Simulation summary

formula & space group & case & theory & remark & result \\
\hline
CuAl & #12 & Cu-site Si, the 2a Cu site, cell with β = 125° & DFT (PBEsol) & not checked against measurements & relative formation energy of Si (most stable site = 0) under extreme Cu-rich conditions, at which a native defect forms at no energy cost 0.78 eV; relative formation energy of Si (most stable site = 0) under extreme Al-rich conditions, at which a native defect forms at no energy cost 0.00 eV; formation energy relative to the most stable Si site, at the midpoint of the chemical potential range 0.31 eV \\
reaction Al(acac)I* → Al(acac)* + I* on Al-terminated θ-CuAl2(001) & - & acac: acetylacetonate & optB88-vdW//rev-vdW-DF2 & the same calculation in rev-vdW-DF2 missed its lab check; the surface itself rearranges & activation energy (Ea) relative to the adsorbed reactant state 0.73 eV \\
M-phase (P21/c) HfO2 (010) film with 6 layers of metal ions and vacuum on both sides & - & with 1 HF taken up on each face per 26 Å² cell & r²SCAN+rVV10 & not checked against measurements; sensitive to the arrangement of H; the k-mesh can miss a band edge & IP (average of both sides) 7.88 eV; depth of the conduction band minimum below the vacuum level, averaged over both faces 3.15 eV; calculated E_gap (counting any surface states) 4.74 eV \\
amorphous In-Ga-Zn oxide (In:Ga:Zn = 5:1:6) & - & O atom (bonded to 2 In, 1 Ga and 1 Zn; to 1 In, 1 Ga and 1 Zn without the defect; 2.49 Å from the defect) at interstitial H (charge -1; as H on metal; nearest metals Ga at 1.6 Å, Ga at 2.4 Å, Zn at 2.4 Å, Zn at 2.9 Å and In at 3.2 Å) & LAK on r²SCAN geometries & such values missed their lab check; a learned potential made the glass; usually not the lowest form at this charge & ¹⁷O quadrupolar coupling constant C_Q 3.00 MHz \\
N dangling bond (backed by two Si) with Se in place of the N near the interface of Si4O5N2 on Si(001) & - & 4.5 Å into the amorphous Si4O5N2 from interface 2 & HSE06 hybrid DFT & one site in one model; not checked against measurements & passivation reaction energy (negative if exothermic) exchanging atoms with trigonal Se and N2 molecules (Fermi level at mid-gap of Si) -0.59 eV \\
gaseous SiHClBrI & - & name: bromochloroiodosilane & B2GP-PLYP-D3(BJ)//ωB97X-D3(BJ) & - & ionization energy without geometry relaxation 9.98 eV; adiabatic ionization potential 9.69 eV \\
gas-phase reaction [CaMe2]2 → 2 CaMe2 & - & - & a collision-limit estimate on CCSD(T)//PBE0-D3(BJ) & not checked against measurements & upper-bound log10 k(p→∞) at 200 °C, with k in s⁻¹ -6.1; upper-bound log10 k(p→∞) at 300 °C, with k in s⁻¹ -1.8; upper-bound log10 k(p→∞) at 400 °C, with k in s⁻¹ 1.2 \\
diamond cubic Si & - & Sn substitutional next to interstitial Si, charge +1, spin 1/2, about Cs symmetry, nucleus: Si with 4 Si at 2.35 to 2.38 Å, 3.06 Å from the atom with the most spin, mean of 2 alike & PBEsol on HSE06 geometries & this charge is never the stable one; the isotropic part lacks core polarization & ²⁹Si a_iso -12.1 MHz; ²⁹Si dipolar hyperfine coupling T (A∥ = a_iso + 2T) -1.34 MHz \\
the reaction SiCl2I2* → SiClI2* + Cl* on Si-terminated tetragonal WSi2(112) & - & - & harmonic transition-state theory on optB88-vdW//rev-vdW-DF2 & the same calculation in rev-vdW-DF2 missed its lab check on barriers; an adsorbate has partly split; further bonds break past the saddle & log10 of the forward rate constant in s⁻¹ at 200 °C 4.2; log10 of the forward rate constant in s⁻¹ at 300 °C 5.7; log10 of the forward rate constant in s⁻¹ at 400 °C 6.8 \\
gas-phase ion-pair formation e⁻ + GeMe2I → GeMe2⁺ + I⁻ + e⁻ & - & - & B2GP-PLYP-D3(BJ)//ωB97X-D3(BJ) & not checked against measurements & reaction threshold energy from thermochemistry at 0 K 6.87 eV \\
otherwise clean GaN(10-10) & - & reaction Zn(C2H5)2(g) + NH2* → NH(ZnC2H5)* + C2H6(g) (exchange with a surface group; the two bonds swap partners) at a surface Ga atom, a neighbouring N bears H, 1.32 nm² cell & ωB97M-V//r²SCAN+rVV10 & not checked against measurements & precursor-state adsorption energy before reaction (negative = bound) -1.35 eV; reaction energy with both reactants and products at infinite separation -1.68 eV; ΔE_rxn from the separated reactants to the adsorbed products, prior to desorption -2.10 eV; desorption energy of the gas-phase product 0.43 eV \\
amorphous In-Ga-O with In:Ga = 2:1 & - & O atom (of those within 4 Å) whose 1s level changes most at interstitial H (charge -1) & LAK ΔSCF on r²SCAN geometries & not checked against measurements; a learned potential made the glass; without the cell's charged background, about 0.2 eV higher per unit of positive charge; some sites include a lasting rearrangement of the glass; most sites probably have a lower form & mean shift in O 1s core-electron binding energy (ΔCEBE) across 8 sites, measured from the oxygen average in the defect-free film -0.42 eV; XPS binding-energy shift of O 1s from the oxygen average in the defect-free film (lowest value among 8 sites) -0.90 eV; O 1s BE shift vs. the defect-free film's O mean (highest of 8 sites) 0.07 eV \\
a free-standing (011) film of 7 cation layers cut from polar orthorhombic (Pca21) ZrO2 & - & polar axis c, bare & r²SCAN+rVV10 & not checked against measurements; includes the effect of the field from its faces' net charge; it may have no barrier to the lower form; only metastable & half the slab's total excess 2D stress along the 5.27 Å lattice vector (tensile positive) -1.03 N/m; excess in-plane normal force per unit width per face perpendicular to the 5.27 Å cell edge (positive in tension) 2.67 N/m; absolute in-plane excess shear stress per surface parallel to the 5.27 Å cell edge 1.47 N/m \\
gas-phase dissociation SiH3(nBu) → SiH3 + nBu & - & - & ωB97M-V//ωB97X-D3(BJ) & not checked against measurements & bond dissociation energy at 0 K 3.66 eV \\
gaseous [BMe2I]2 & - & - & PBE0-D3(BJ) & - & μ 0.22 D; ε_HOMO -7.47 eV; calculated ε_LUMO − ε_HOMO 6.15 eV; zero-point vibrational energy 412.6 kJ mol⁻¹; molar entropy under standard conditions of pressure, 298 K 471 J/(mol K); harmonic frequency of the mode with the highest IR intensity 990 cm⁻¹ \\
ZB InP & - & In-site Pt & r²SCAN+rVV10 with HSE06 band edges & a charge may not be stable; a further charge may be stable & lowest thermodynamically stable charge state -2 e \\
CH2CCl + H⁻ channel of DEA to gaseous C2H3Cl & - & parent molecule: chloroethylene & CCSD(T)//ωB97X-D3(BJ) & not checked against measurements & reaction threshold energy from thermochemistry at 0 K 3.90 eV \\
free pair of neutral oxygen and gold atoms & - & lowest electronic state found & scalar-relativistic r²SCAN & - & energy of the HOMO with the atoms 0.2 Å apart -3.74 eV; energy of the HOMO with the atoms 0.25 Å apart -3.51 eV; energy of the HOMO with the atoms 0.3 Å apart -6.03 eV; energy of the HOMO with the atoms 0.35 Å apart -6.54 eV; energy of the HOMO with the atoms 0.4 Å apart -6.31 eV; energy of the HOMO with the atoms 0.45 Å apart -5.99 eV \\
C11b WSi2(110) / 4 atomic planes of hcp Ru(0001) / C11b WSi2(110) junction & - & listed from the bottom up, matched at 1:3:1 surface cells, strained by up to 2.5%, close-packed rows parallel & PBEsol + SOC + Landauer transport & the same calculation in r2SCAN missed its lab check on sharp joins of pure metals; an idealized interface; sensitive to the cell, as the crystal has few channels; a lower structure may exist & RA 13.6 fΩ m²; mean electron reflection probability 64.6 %; Landauer conductance per unit area 0.04751 ×10¹⁵ S/m² \\
β-phase Ga2O3 (C2/m) at a doping level of 1.6×10²¹ cm⁻³ (Ge substituting for 4.17% of the Ga atoms) & - & periodic array of neutral dopants, site beside 4 O, at the undoped r2SCAN lattice, site symmetry m, no spin-orbit coupling & HSE06 on r²SCAN geometries & not checked against measurements; another form is close in energy, and other methods may prefer it & doping-induced shift of the lowest sublevel of the split valence band edge -0.082 eV; spectral weight of the lowest sublevel of the split valence band edge 26 %; doping shift ΔEv of the second-lowest-energy component of the split VB edge -0.034 eV; spectral weight carried by the second-lowest component of the split valence band maximum 66 % \\
free pair of neutral iron atoms & - & lowest electronic state found, head-on collision, by centre-of-mass energy & scalar-relativistic Hartree-Fock & not checked against measurements & r_min at 3 eV 1.988 Å; r_min at 10 eV 1.572 Å; r_min at 30 eV 1.213 Å; r_min at 100 eV 0.916 Å; r_min at 300 eV 0.704 Å; r_min at 1000 eV 0.515 Å \\
reaction of [Ni(H2O)6]²⁺ with NH3 in water to give [Ni(NH3)(H2O)5]²⁺ and H2O & - & - & PBE0-D3(BJ)/SMD//B3LYP-D4 with 12 explicit outer waters & the same calculation in ωB97M-V/SMD missed its lab check; the method's mean absolute error on like measurements is 2.2 log units & log10 of the association constant at 25 °C 6.1 \\
single La interstitial in amorphous SiOₓ, x = 1.5 & - & mean over cells' lowest sites & DD-PBE0 on r²SCAN geometries & not checked against measurements; the glass is a bond-switching model & (3+/+) thermodynamic transition level above the valence band edge 1.78 eV; (+/0) thermodynamic transition level above the valence band edge 3.79 eV \\
P-doped silica glass (PSG, atomic P/Si = 1/8, Si32P4O74 supercell) & - & reaction P-O + H2 → P-H + H-O of one molecule with one P-O bond, at one 1.58 Å bond picked for a low product, with the attacked P bonded to 4 O, and the leaving O to 1 P and 1 Si at an angle of 147° to the bond & rev-vdW-DF2 on r²SCAN+rVV10 geometries & not checked against measurements; the glass is a bond-switching model & pre-reactive complex energy relative to the separated reactants (free molecule and empty glass) 0.01 eV \\
free pair of neutral krypton and tin atoms & - & lowest electronic state found, the interaction energy over the bare nuclei's repulsion & scalar-relativistic r²SCAN & not checked against measurements & φ(r = 0.7 Å) 0.0246; φ(r = 0.8 Å) 0.0171; φ(r = 0.9 Å) 0.0119; φ(r = 1 Å) 0.00844; φ(r = 1.1 Å) 0.00614; φ(r = 1.2 Å) 0.00454 \\
bare β-Ga2O3(010) & - & C atom (in C2H3O2; bonded to 3 H and C) of reacted acetic acid (split into C2H3O2 (on Ga) and H (on O)), coverage 0.73 per nm² & HSE06 ΔSCF on r²SCAN+rVV10 geometries & not checked against measurements; the surface is metastable, as it has a lower form; other products may be lower & ΔBE(C 1s) vs. C bonded to 3 H and C in AcOH(g) 0.04 eV \\
gaseous Ru(CO)4(PMe3) & - & name: tetracarbonyl(trimethylphosphine)ruthenium & binary-encounter-Bethe (BEB) theory on Hartree-Fock orbitals with an ωB97M-V threshold & not checked against measurements; Hartree-Fock's electronic state may differ from DFT's & Maxwellian electron-impact ionization rate coefficient at Te = 2 eV 1e-15 m³/s; Maxwellian electron-impact ionization rate coefficient at Te = 3 eV 6e-15 m³/s; Maxwellian electron-impact ionization rate coefficient at Te = 5 eV 3.3e-14 m³/s; Maxwellian electron-impact ionization rate coefficient at Te = 10 eV 1.7e-13 m³/s \\
the second transition state in the aqueous cleavage of the Ta-O bond of TaO(OH)2-OTaO(OH)2 (a cluster model of Ta2O5) by H2SO4 & - & 3 further explicit waters, etchant at 1 mol/L, its parts already together, a path on which the metal first binds the new group; at this point: H transfer & ωB97M-V/SMD//B3LYP-D4 & - & bond order (Wiberg) of the Ta–O linkage to the departing fragment 0.51; q_IAO(central Ta) 2.01 e; net atomic charge of the leaving O from IAO population analysis -0.83 e \\
the reaction CoH(PF3)3* → Co(PF3)3* + H* on Al/Co-terminated CoAl(110) & - & - & harmonic transition-state theory on r²SCAN+rVV10//rev-vdW-DF2 & the same calculation in rev-vdW-DF2 missed its lab check on barriers; the program warned about an electronic state; the slab's lower magnetic state isn't used; a reactant or product has no intact minimum & log10(k_rev/s⁻¹) at 300 °C, per site at unit coverages 8.1 \\
clean tantalum (110) surface & - & ordered monolayer of the phosphonic acid C12H27O3P (R-PO(OH)2 → RPO3H* + ½ H2, R = dodecyl), 5.21 molecules per nm², 2 per cell & rev-vdW-DF2 & this kind of calculation missed its lab check & adlayer thickness from the outermost atom of the uncoated surface to that of the adsorbates, disregarding hydrogen 17.2 Å \\
one H2 molecule on free-standing graphene with a divacancy & - & - & rev-vdW-DF2 on r²SCAN+rVV10 geometries & r2SCAN+rVV10 missed its lab check on the few such cases measured; the molecule can also react with the sheet & physisorption energy E_phys (negative if exothermic) -0.056 eV \\
gas-phase reaction Sc(iPr)3 → Sc(iPr)2 + iPr & - & - & a collision-limit estimate on CCSD(T)//PBE0-D3(BJ) & not checked against measurements & upper-bound log10 k(p→∞) at 200 °C, with k in s⁻¹ -11.0; upper-bound log10 k(p→∞) at 300 °C, with k in s⁻¹ -5.6; upper-bound log10 k(p→∞) at 400 °C, with k in s⁻¹ -1.8 \\